Interstitial H next to interstitial O in cubic Y2O3 [Ia-3] (charge -1, atom: Y with 1 H at 2.12 Å and 7 O at 2.28 to 2.42 Å, 2.1 Å from the defect) was studied in HSE06 ΔSCF on r2SCAN geometries (remark: such values missed their lab check, which had only other elements), where its core-level Y 3d binding-energy shift (relative to the same site in the perfect crystal) equals -0.23 eV and its core-level Y 3d binding-energy shift (relative to the mean over Y's sites in the perfect crystal) equals -0.26 eV.